First-principles data

With rVV10, we obtain for monoclinic C2H12F6N6Ti (C2/m) a softest optical mode frequency at q = 0 (negative if unstable) of 48.86 cm^-1. Calculations on trigonal Co8MoWTa2 (P3m1) with SevenNet-l3i5 (machine-learned potential) yield a softest optical mode frequency at q = 0 (negative if unstable) of 13.61 cm^-1. With PET-MAD-S 1.6+D3(BJ) (machine-learned potential), we obtain for monoclinic Cu2KRb3Sb2 (Pm) (remark: doubtful: it relaxed to a cell whose proportions differ from the given one's by over 8%) a softest optical mode frequency at q = 0 (negative if unstable) of 31.78 cm^-1. Calculations on orthorhombic Ga4InAlAg2La2 (Pmm2) with PBEsol yield a softest optical mode frequency at q = 0 (negative if unstable) of 51.96 cm^-1.